Computed values

[Fe(C3H4N2)2(OH)(H2O)3]²⁺ dissolved in water, octahedral, sextet, ligand bound by 2 ring N, protonated at ring N ×2; ligand, in any protonation state: imidazole
functional: ωB97M-V/SMD//B3LYP-D4 with no outer waters
net atomic charge of iron from intrinsic atomic orbitals: 1.87 e
mean intrinsic atomic orbital charge per imidazole ligand: 0.19 e
mean IAO charge of the aqua ligands: 0.11 e
net charge of the coordinated OH group in the intrinsic atomic orbital basis: -0.57 e
most positive H atomic charge (IAO): 0.440 e
spin density condensed to the iron atom: 4.29